formula  space group  case  theory  remark  result
the gas-phase ion-pair formation e⁻ + Hnacnac → CH3NHCCHC(CH3)NCH3⁺ + CH3⁻ + e⁻  -  parent molecule: N,N'-dimethyl-2,4-pentanediimine (enamine)  CCSD(T)//ωB97X-D3(BJ)  not checked against measurements  thermochemical reaction threshold ΔE(0 K) 10.05 eV
SiHCl₃* dissociation to SiCl₃* and H* on the Ni/Si-terminated NiSi(111) surface at a preadsorbed CH₂CHCH₂ coverage of 1.7 nm⁻²  -  A = 1.16 nm²  RPBE//rev-vdW-DF2  -  ΔΔE_TS (covered − clean, each vs. gas phase) -0.02 eV
indium zinc oxide (amorphous, 1 In per 1 Zn)  -  O atom (bonded to 4 In; 3.99 Å from the defect) at interstitial H (charge -1; as a hydroxyl; nearest metals Zn at 2.5 Å, Zn at 2.5 Å, In at 2.6 Å, In at 2.9 Å and In at 3.1 Å)  r2SCAN  not checked against measurements; a learned potential made the glass; it may ionize in a larger cell; metals trap two of the electrons, and in HSE06 such forms are almost never as stable as charge +1; includes a lasting rearrangement of the glass; without the cell's charged background, about 0.2 eV higher per unit of positive charge; with the core hole its sign may differ  initial-state oxygen 1s core-electron binding energy minus its mean value in the film without defects 0.19 eV; change in the atom's initial-state O 1s binding energy on introducing the defect -0.06 eV
the aqueous cleavage of the Zn-O bond of Zn(OH)(H2O)2-OGa(OH)2(H2O) (a cluster model of an oxide of In, Ga, Zn or Sn, such as IGZO or ITO) by HF with H3O⁺  -  3 further explicit waters, etchant at 1 mol/L, its parts already together, a path on which the metal first binds the new group  r2SCAN-D4/SMD//B3LYP-D4  this method missed its lab check; the change with temperature is unreliable; the metal has fewer neighbors than in many solids, so may react far more easily than its film; the metal may hold too few waters; ωB97M-V's barriers on metals are below measured ones; forms with a further bridge, which can be much lower, were left out  decadic logarithm of the Eyring–Polanyi rate per bond in s⁻¹ at 80 °C with the pre-formed etchant complex at 1 mol dm⁻³ 8.2
amorphous mixed oxide of indium, gallium and zinc in the atomic proportions 2:1:1  -  O vacancy with one H 3.2 Å away (charge 0; as H on metal; the missing O was bonded to 2 Ga and 1 Zn; the metals nearest to the vacant site are Ga at 1.8 Å, In at 1.9 Å, Zn at 1.9 Å, Ga at 3.2 Å and Ga at 3.3 Å)  LAK on r2SCAN geometries  not checked against measurements; a learned potential made the glass; this form is never the stable one in HSE06  square root of the second central moment of the full EPR spectrum due to In, Ga and H hyperfine interactions 98.9 mT; root-mean-square width of the entire electron spin resonance spectrum arising from indium, gallium and hydrogen hyperfine interactions (neglecting the nucleus that broadens it most) 70.3 mT; fractional spin participation ratio in a supercell of approximately 170 atoms 0.045
zinc and hafnium co-doped Al₀.₇₅Sc₀.₂₅N, hexagonal BN-like polymorph with planarity enforced, 4.17% and 4.17% of cation sites respectively  -  unstressed, disorder represented by a single Al₃₂Sc₁₂Hf₂Zn₂N₄₈ quasirandom cell  r2SCAN  not checked against measurements  relative energy with respect to the wurtzite phase 104.4 meV per formula unit
N diffusion along the coincidence interface of Cu(111) with Ti(0001)  -  CSL-type match of 4:3 surface cells, in-plane rotation 30°, Ti strain -0.6% and -0.6%  RPBE  the same calculation in r2SCAN missed its lab check; an idealized interface; the defect probably lies lower away from the interface  relative energy of interstitial N, referenced to the most stable N state there 0.00 eV
O-atom transfer MoBr₄(g) + N₂O(g) → MoOBr₄(g) + N₂(g)  -  -  ωB97M-V//ωB97X-D3(BJ)  spin-contaminated  Eckart κ(T) at T = 100 °C for the highest TS of the reaction on the singlet surface 2.7; Eckart κ(T) at T = 200 °C for the highest TS of the reaction on the singlet surface 1.8; Eckart κ(T) at T = 300 °C for the highest TS of the reaction on the singlet surface 1.5; Eckart κ(T) at T = 400 °C for the highest TS of the reaction on the singlet surface 1.3
As substituting for Se in free-standing monolayer 1T-HfSe₂  -  -  r2SCAN+rVV10+SOC  depends on the cell's size; such values missed their lab check  double donor level (+/2+) above E_v -0.53 eV; double donor level (+/2+) below E_c 1.32 eV; CTL (+2/+1) w.r.t. vacuum -6.25 eV
amorphous mixed oxide of indium, gallium and zinc in the atomic proportions 1:3:2  -  O atom (bonded to 1 In, 1 Ga and 1 Zn at 1.92 to 2.05 Å), defect-free quenched configuration #8  HSE06 on r2SCAN geometries  such values missed their lab check; a learned potential made the glass  ¹⁷O QCC (C_Q) 3.73 MHz
hydroxylated monoclinic HfO₂(001) with 7.6 bridging OH per nm²  -  recoil ejection of Hf from the surface, momentum imparted along the outward normal to Hf lying 1.70 Å below the uppermost atom and held to the surface by 6 Hf-O bonds, 1.06 nm² surface cell at 0 K  r2SCAN molecular dynamics  not checked against measurements; may be off, as the trajectory didn't conserve energy well; it passes close to another atom  E_th (Hf ejected as HfO(OH)₂) 12.3 eV
Si₀.₅Ge₀.₅ grown pseudomorphically on Si(001)  -  Si atom (bonded to 2 Si at 2.36 to 2.50 Å and 1 Ge at 2.40 Å; 2.0 Å from the defect's centre; 3.5 Å into the Si0.5Ge0.5 from the interface) at a Si vacancy (charge 0; 4.9 Å into the Si0.5Ge0.5 from the interface) in a stack  PBEsol ΔSCF on HSE06 geometries  atoms' shifts narrowly missed their lab check; one small model of the interface; the frozen core made Si's shifts 12% too large in test molecules  Si 2p binding energy shift referenced to the average in the interior of defect-free Si₀.₅Ge₀.₅ 0.02 eV; ΔE_init(Si 2p) relative to the mean binding energy inside defect-free Si₀.₅Ge₀.₅ 0.39 eV; total Si 2p BE shift minus its initial-state part (ref. mean line inside defect-free Si₀.₅Ge₀.₅) -0.37 eV
ZnSnO₃ (amorphous)  -  reaction Zn-O + H2O → Zn-OH + H-O of one molecule with one Zn-O bond, at a representative 2.06 Å Zn–O bond, with the attacked Zn coordinated by 5 O, and the leaving O by 2 Sn and 2 Zn at 104°, 109° and 110° to that bond  PBE0-D3(BJ) on r2SCAN+rVV10 geometries  the same calculation in r2SCAN+rVV10 missed its lab check on reaction energies; a learned potential made the glass; other bonds change too; the search is unsure in glasses with a metal; the energy may include a settling of the glass  E(product) − E(empty glass) − E(free molecule) 1.17 eV
C diffusion along the coincidence interface of Ir(111) with N-terminated WC-type TaN(0001)  -  matched at 16:13 surface cells, rotated by 13.9°, TaN strained by 2.7% and 2.7%  RPBE  the same calculation in r2SCAN missed its lab check; an idealized interface  E_seg relative to the most stable bulk Ir site (negative = bound) -1.77 eV
W(110) with 0.9 I/nm² on the terrace  -  etch step *W + *I → WI(g) (the W is an adatom, and takes I from the terrace), cell area 1.13 nm²  rev-vdW-DF2//r2SCAN+rVV10  not checked against measurements; a higher saddle may lie on the way; the saddle may be that of another motion  ΔE‡ 0.67 eV; barrier for the reverse step, starting from the adsorbed products 0.15 eV
low-cristobalite SiO₂(101) surface with 4.9 Cl per 100 Å²  -  etch step (*O)2SiCl2 + HCl(g) → (*O)SiCl3 + *OH (HCl breaking the Si-O back bond; once the site has reacted with 1 HCl), in-plane cell area of 1.63 nm²  r2SCAN+rVV10  -  change in zero-point energy from the adsorbed reactant to the transition state 0.04 eV; ZPE correction to the transition-state energy relative to the separated reactants 0.07 eV; vibrational zero-point correction to ΔE_ads of the unreacted molecule 0.04 eV; ΔZPE of reaction, from isolated reactants to product 0.13 eV
hexagonal lanthanum(III) oxide  -  complex formed by O-site N and La-site Si, charge +3, spin 1/2, on the O site with 4 La at a mean 2.39 Å, about C1 symmetry, nucleus: Si with 3 O at 1.63 to 1.64 Å and 1 N at 1.82 Å, part of the defect, 1.82 Å from the atom with the most spin  DD-PBE0 on HSE06 geometries  the isotropic part lacks core polarization  Si-29 contact hyperfine constant 24.7 MHz; anisotropic ²⁹Si hyperfine constant b (A∥ = a + 2b) -1.04 MHz
diffusion of the interstitial O along the metastable form of the coincidence interface of Al3Sc(111) with N-terminated wurtzite AlN(000-1)  -  lattices matched 4:13 by surface cells, in-plane rotation 13.9°, AlN lattice strained to fit by 3.2% and 3.2%  PBEsol  the same calculation in r2SCAN missed its lab check; an idealized interface; the clean interface may be only metastable  segregation energy of the defect from the Al₃Sc lattice interior (negative = trapped at the boundary) -2.04 eV
breaking of the Si–O bond of Si(CH₃)₂–O by the HF₂⁻ ion in aqueous solution, in the Si(CH₃)₂O(SiH₂O)₂ ring representing a low-k organosilicate  -  3 added explicit waters, c(etchant) = 1 mol/L, along the associative path  ωB97M-V/SMD//B3LYP-D4  this method missed its lab check  Gibbs energy change ΔG for forming the prereaction complex from the separated reactants at 25 °C 29.9 kJ mol⁻¹; ΔG_TS1 relative to the sum of the isolated reactants (Si–F bond making, T = 25 °C) 87.0 kJ mol⁻¹; free energy of the adduct intermediate relative to the isolated reactants at 25 °C 64.0 kJ mol⁻¹; ΔG(TS2, Si–O cleavage + H transfer) vs. separated reactants at 25 °C 64.4 kJ mol⁻¹; ΔG_PC relative to isolated reactants (T = 25 °C) 12.2 kJ mol⁻¹
aluminum nitride (AlN)  -  complex formed by Al-site Ga and a N vacancy, charge -2, spin 1/2, about Cs symmetry, nucleus: Ga with 3 N at 2.03 to 2.06 Å, part of the defect, 2.75 Å from the atom with the most spin  DD-PBE0 on HSE06 geometries  the isotropic part lacks core polarization  gallium-69 contact hyperfine constant -75.1 MHz; anisotropic part (A∥ − a_iso)/2 of the ⁶⁹Ga hyperfine interaction -8.96 MHz
monoclinic ZrO2  P21/c  La on Zr's site next to Ti on Zr's site, charge -2, spin 1/2, about C1 symmetry, nucleus: Zr with 7 O at 2.05 to 2.32 Å, 3.55 Å from the atom with the most spin  DD-PBE0 on HSE06 geometries  -  spin density integrated over the atom's Voronoi cell 0.004 electrons
alpha-aluminium oxide  -  complex formed by Al-site Ga and an O vacancy, lowest-energy configuration for each charge state  r2SCAN  not checked against measurements  acceptor level (-/0) above E_v 6.33 eV; pressure coefficient of ε(0/-1) − E_V 30 meV/GPa; pressure coefficient of the energy separation from the (0/-1) level up to the CBM 20 meV/GPa
amorphous Ga-Zn oxide (Ga:Zn = 1:2)  -  O atom (bonded to 2 Ga and 1 Zn; 3.91 Å from the defect) at an O vacancy (charge +2; the missing O was bonded to 3 Zn; nearest metals Zn at 2.1 Å, Zn at 2.7 Å, Zn at 2.7 Å, Ga at 3.2 Å and Zn at 3.3 Å)  LAK on r2SCAN geometries  such values missed their lab check; a learned potential made the glass; includes a lasting rearrangement of the glass  ¹⁷O QCC (C_Q) 4.91 MHz
single W atom adsorbed on the Pt(111) surface at a biaxial tensile strain of 1.5%  -  -  PBEsol  -  closest Pt separation at the energetically most favourable adsorption site 2.32 Å; vertical distance above the outermost atom of the clean surface, at the minimum-energy site 1.47 Å; Bader charge at the preferred adsorption site 1.05 e; unsigned Hirshfeld spin moment of the adatom in its ground-state adsorption site 0.00 μB; energy cost of moving from the fcc to the hcp hollow 0.156 eV
the gas-phase protolysis SiI(OCH3)3 + HI → SiI2(OCH3)2 + CH3OH  -  -  transition-state theory with Eckart tunneling on PBE0-D3(BJ)//ωB97X-D3(BJ)  the same calculation in ωB97M-V missed its lab check on rates  log10 k at 100 °C (high-pressure limit, k in cm³ molecule⁻¹ s⁻¹) -24.7; log10 k at 200 °C (high-pressure limit, k in cm³ molecule⁻¹ s⁻¹) -22.4; log10 k at 300 °C (high-pressure limit, k in cm³ molecule⁻¹ s⁻¹) -20.9; log10 k at 400 °C (high-pressure limit, k in cm³ molecule⁻¹ s⁻¹) -19.8
Si-O• defect near the SiO₂/Si(001) interface in interface model 3  -  5.3 Å into the amorphous SiO2 from interface 1, total charge 0, reaction: O-H + H′2 → O-H′ + HH′  r2SCAN+rVV10  one path at one site in one model; the products have a lower arrangement; the same calculation in HSE06 missed its lab check  activation energy of the reverse reaction 2.80 eV; energy change of the reaction (products minus reactants) -0.06 eV
(2×1) Ge(100) with one hydrogen atom chemisorbed on each atom of the surface dimers  -  etch step (*Ge)GeH3 + *Ge-H → *Ge + *Ge + GeH4(g) (GeH4 leaving, with a neighbour's H; once the site has reacted with 2 H2), in-plane cell area of 1.28 nm²  rev-vdW-DF2//r2SCAN+rVV10  not checked against measurements; may include the relief of strain in an etched pit  energy of reaction to the adsorbed products, before desorption 0.67 eV
RuTi  Pm3̄m  Ge impurity, rich limits from the elemental reference phases or the onset of spontaneous vacancy formation, neglecting secondary compound phases  r2SCAN  this method missed its lab check; this route is in doubt  Ru-rich equilibrium activation enthalpy of diffusion via V_Ru, with its most stable site as the zero of energy 9.50 eV; activation energy for Ti-vacancy-mediated diffusion at equilibrium under Ru-rich conditions, referenced to the most stable site 4.84 eV; activation energy for Ru-vacancy-mediated diffusion at equilibrium under Ti-rich conditions, referenced to the most stable site 5.26 eV; Ti-rich equilibrium activation enthalpy of diffusion via V_Ti, with its most stable site as the zero of energy 7.39 eV
O vacancy with added H near the amorphous HfO₂/amorphous SiO₂ interface (model 2)  -  1.0 Å deep in a-HfO₂, measured from interface 1  HISS  one site in one model; not checked against measurements  H binding energy at fixed charge state q = +1 (free-atom reference, positive = bound) 3.85 eV; dissociation energy for release of a free H atom, E_F = E_CBM of a-HfO₂ 1.96 eV
β-Si3N4  P63/m  Al on Si's site next to Si on N's site, on the N site with 3 Si neighbours at a mean 1.73 Å, net spin 0 μB at charge +2 and 1 μB at charge +1  DD-r2SCAN  it has rearranged away from the named sites; one charge is never the lowest (negative U); such barriers missed their lab check, and real ones can be far lower  non-radiative electron-capture barrier by Marcus theory, starting from charge state +2 1.31 eV; classical barrier for hole capture at charge state +1 (configuration-coordinate diagram) 0.08 eV; Marcus barrier for valence-band hole capture by the +1 charge state 0.04 eV
transition state in the aqueous oxidation of the Ge-H bond of GeH2(SiH3)-H (a cluster model of SiGe) by H2O2 with NH3  -  3 further explicit waters, etchant at 1 mol/L, its parts already together, one-step oxidation; at this point: Ge-O forms, H-O forms, Ge-H breaks, O-O breaks and H transfer  ωB97M-V/SMD//B3LYP-D4  probably too high, as this functional overestimates saddles with a long O-O bond  Wiberg bond index of the Ge–H bond to the leaving group 0.61; IAO-derived charge of the germanium center 0.25 e; IAO atomic charge on the departing H atom 0.07 e; forming-bond Ge–O Wiberg index 0.17
gas-phase reaction NiCl2(PH3) → NiCl2 + PH3  -  -  a collision-limit estimate on CCSD(T)//PBE0-D3(BJ)  not checked against measurements; a ground state's spin is unsure; the program warned about an electronic state  log10 of an upper bound on the high-pressure rate constant in s⁻¹ at 200 °C 7.8; log10 of an upper bound on the high-pressure rate constant in s⁻¹ at 300 °C 9.2; log10 of an upper bound on the high-pressure rate constant in s⁻¹ at 400 °C 10.2